DFT results

PBE predicts that Ga1 N3 Sc2 [C2/m, No. 12] (-1% uniaxial strain along [100]) has a V/N of 10.9 Å³ per atom.